Task: estimate the LAK on r²SCAN geometries result for an O atom (bonded to 3 In; 3.35 Å from the defect) at an O vacancy holding one H (charge +1; as H on metal; the missing O was bonded to 2 In and 2 Zn; nearest metals Zn at 1.9 Å, In at 2.2 Å, In at 2.3 Å, Zn at 2.7 Å and In at 3.8 Å) in a-InZnO (In:Zn = 5:1) (remark: such values missed their lab check; a learned potential made the glass).
Answer: quadrupole coupling C_Q of ¹⁷O 4.81 MHz

Task: estimate the LAK on r²SCAN geometries result for an O atom (bonded to 1 In and 2 Ga; 3.68 Å from the defect) at an O vacancy (charge 0; the missing O was bonded to 3 In and 1 Ga; nearest metals Ga at 1.6 Å, In at 2.1 Å, In at 2.3 Å, In at 2.6 Å and In at 3.2 Å) in a-InGaO (In:Ga = 1:1) (remark: such values missed their lab check; a learned potential made the glass).
Answer: quadrupole coupling C_Q of ¹⁷O 5.31 MHz